When Cs3Bi2Br9 (caesium bismuth bromide) in P-3m1 (under biaxial strain of -1.5% in the (0001) plane) is calculated with rev-vdW-DF2, the energy relative to the unstrained structure is 1.570 meV atom⁻¹ and the mean in-plane stress σ_∥ (positive = tensile) is -0.439 GPa.